Simulation summary

With HISS, we obtain for As at the O position in monoclinic HfO2 (O sublattice position coordinated by 4 Hf atoms, mean separation 2.20 Å, total spin magnetization 0 μB (charge state +3), 1 μB (charge state +2), metastable state of the +2 defect) (remark: it has rearranged away from the named sites; one charge is never the lowest (negative U); such barriers missed their lab check, and real ones can be far lower) a Marcus barrier height for electron trapping at the defect with charge +3 of 0.01 eV.
With DFT-r2SCAN, we obtain for a Si vacancy next to O in an interstitial position in diamond cubic Si (net spin moment: 1 μB for charge +1, 0 μB for charge 0) (remark: a lower electronic state was found; one charge would lose its carrier to a band; from an extrapolated curve; such barriers missed their lab check, and real ones can be far lower) a Marcus barrier for hole capture in charge state 0 of 0.13 eV.
With DFT-r2SCAN, we obtain for Mg at the Si position next to a N vacancy in β-Si3N4 (3-fold Si-coordinated N site, mean distance 1.73 Å, total magnetic moment 1 μB for q = 0 and 0 μB for q = -1) (remark: one charge is never the lowest (negative U); from an extrapolated curve; such barriers missed their lab check, and real ones can be far lower) a Marcus barrier height for electron trapping at the defect with charge 0 of 1.97 eV, a height of the crossing point above the initial-state minimum in the configuration coordinate diagram, hole capture at q = -1 of 0.14 eV and a Marcus barrier for hole capture in charge state -1 of 0.15 eV.
Calculations on Au at the Si position in 4H-SiC (h configuration on the Si sublattice, M(q = +1) = 2 μ_B, M(q = 0) = 3 μ_B) with DFT-r2SCAN (remark: such barriers missed their lab check, and real ones can be far lower) yield a Marcus barrier for hole capture in charge state 0 of 0.01 eV.
Calculations on a Ga vacancy in α-GaN (net spin moment: 3 μB for charge 0, 2 μB for charge -1) with HISS (remark: the spin is unsure; such barriers missed their lab check, and real ones can be far lower) yield a Marcus barrier height for electron trapping at the defect with charge 0 of 0.83 eV and a Marcus barrier for hole capture in charge state -1 of 0.47 eV.
Calculations on interstitial Fe in alpha-quartz SiO2 in P3221 (net spin 3 μB at charge +1 and 4 μB at charge 0, in a metastable form at charge 0) with DFT-HSE06 (remark: the carrier changes its orbital on the way; from an extrapolated curve; such barriers missed their lab check, and real ones can be far lower) yield a Marcus barrier height for electron trapping at the defect with charge +1 of 0.18 eV and a Marcus barrier for hole capture in charge state 0 of 1.75 eV.